Simulation summary

Calculations on a neutral In vacancy (site 1 of 2) in Ni6In2SnSb in Pmm2 (30-atom cell, from the pure elements) with HSE06 hybrid DFT (remark: doubtful: it includes the strain energy of another functional's geometry) yield a formation energy of 3.1 eV. Calculations on a neutral lanthanum vacancy defect (site 1 of 3) in La$_5$As$_4$Bi in R$\bar{3}$m (40-atom cell, chemical potentials of the pure elements) with vdW-DF2 (remark: doubtful: it includes the strain energy of another functional's geometry) yield a formation energy of 5.6 eV. With PET-MAD-S 1.6 (machine-learned potential), we obtain for a neutral gold-on-copper antisite (next to 2 Au, 6 Cu and 4 Ga) in Ga$_2$Cu$_5$Au in I4/mmm (32-atom cell, chemical potentials of the pure elements) a formation energy of 0.2 eV. Calculations on a neutral zirconium vacancy defect (next to 6 Al, 7 Ni and 1 Pd) in Al$_2$Ni$_3$PdZr$_2$ in P3m1 (32-atom cell, chemical potentials of the pure elements) with DFT-LDA (remark: doubtful: it includes the strain energy of another functional's geometry) yield a formation energy of 4.9 eV.